We ran r²SCAN on Mg on B's site next to interstitial H in BN in F-43m (charge -2) and found that its Bader charge of B (one atom 1.6 Å from the defect's centre) is 2.12 e, its Bader charge of N (mean over 3 atoms 1.8 Å from the defect's centre) is -2.24 e, its Bader charge of B (mean over 2 atoms 2.0 Å from the defect's centre) is 2.20 e, its Bader charge of N (mean over 3 atoms 2.4 Å from the defect's centre) is -2.20 e, its Bader charge of N (one atom 2.6 Å from the defect's centre) is -2.24 e and its Bader charge of B (one atom 2.7 Å from the defect's centre) is 2.20 e.
We ran r²SCAN on r²SCAN+rVV10 geometries on a B atom (in BCl2; bonded to 2 Cl, and to 2 O of the surface) of reacted BCl3 (split into BCl2 (on O) and Cl (on Al)) on hydroxylated α-Al2O3(0001), with 5.1 terminal OH and 5.1 bridging OH per nm² (coverage 0.73 per nm²) (remark: other products may be lower) and found that its Bader charge of B (ground state) is 2.23 e, its Bader charge of B (with the core hole, counting its charge) is 1.24 e and its adsorbate's gain of Bader electrons with the core hole (which overstates the charge transfer) is 0.67.
When an added B atom in a-Ta50N32O18 (inserted into the largest voids, then relaxed, average over sites) is calculated with r²SCAN (remark: a learned potential made the glass), the Bader charge of B (at the easiest hop's saddle) is 0.49 e, the Bader volume of B (at the easiest hop's saddle) is 7.1 Å³, the magnetic moment of B (at the easiest hop's saddle) is 0 μB and the distance from B to its nearest atom (at the easiest hop's saddle) is 1.58 Å.
We ran r²SCAN on the V_Ru–B complex in Ru2Al3 in I4/mmm (4 Ru and 1 Al neighbouring B, after migration of one Al from its own sublattice to that of Ru) and found that its Bader charge of B is -0.35 e and its Bader volume of B is 9.6 Å³.